We ran PET-OMAD-S (machine-learned potential) on SrPd2P4 (I4/mmm) and found that its min. optical phonon freq. at Γ (imag. as negative) is 93.85 cm⁻¹.
When RhPd2Cu5 (I4/mmm) is calculated with PET-MAD-S 1.6 (machine-learned potential), the min. optical phonon freq. at Γ (imag. as negative) is 114.7 cm⁻¹.
When TaNb3C2 (Pmn21) is calculated with PET-MAD-S 1.6 (machine-learned potential), the min. optical phonon freq. at Γ (imag. as negative) is 85.22 cm⁻¹.
When InSiO3 (P-31m) is calculated with SevenNet-l3i5 (machine-learned potential), the min. optical phonon freq. at Γ (imag. as negative) is 119.7 cm⁻¹.
We ran PET-MAD-S 1.6 (machine-learned potential) on PdAuAg (C2) and found that its min. optical phonon freq. at Γ (imag. as negative) is 69.22 cm⁻¹.
When Ra2AsI (R-3m) is calculated with PET-MAD-S 1.6 (machine-learned potential), the min. optical phonon freq. at Γ (imag. as negative) is 32.85 cm⁻¹.
When PdCuIn4 (I422) is calculated with PET-OMAD-S (machine-learned potential), the min. optical phonon freq. at Γ (imag. as negative) is 69.85 cm⁻¹.
We ran EAM (force field) on Co2AgCu (R-3m) and found that its min. optical phonon freq. at Γ (imag. as negative) is 67.28 cm⁻¹.
We ran SevenNet-l3i5 (machine-learned potential) on V2CoPd (P4/mmm) and found that its min. optical phonon freq. at Γ (imag. as negative) is 101.1 cm⁻¹.
We ran GGA-PBEsol on Ba4BiI5 (Immm) and found that its min. optical phonon freq. at Γ (imag. as negative) is 14.55 cm⁻¹.
When BaPd5Ga2 (Immm) is calculated with GGA-PBEsol, the min. optical phonon freq. at Γ (imag. as negative) is 70.33 cm⁻¹.
We ran GGA-PBEsol on HfPd2P2 (P-3m1) and found that its min. optical phonon freq. at Γ (imag. as negative) is 116.9 cm⁻¹.